Calculated properties

Within r2SCAN0, Cs2Ni2CoS4 (Fmmm) is found to have a volume of 24.6 A^3/atom. Ca3ZnAl3Ga2 (P-62m, #189) was studied in DFT (PBEsol), where its volume equals 20.7 A^3/atom. Within DFT-LDA, ordered HgSe0.75Te0.25 (Cm, #8) is found to have a volume of 29.3 A^3/atom. Within DFT (PBEsol), GaAlO3 (Cm, #8) (remark: doubtful: it relaxed to a cell whose proportions differ from the given one's by over 8%) is found to have a volume of 13.2 A^3/atom. Rh2PdZn3 (P4/mmm, #123) (at 12 GPa) was studied in DFT (PBEsol), where its volume equals 12.6 A^3/atom. Within HSE06 hybrid DFT, Ca2SrCl6 (P-62m, #189) is found to have a volume of 24.1 A^3/atom. TiCrMo (Imma, #74) was studied in DFT (PBEsol), where its volume equals 14.7 A^3/atom. ordered TiTa0.5Nb0.5C2 (Pmmm, #47) was studied in r2SCAN+SOC, where its volume equals 10.7 A^3/atom.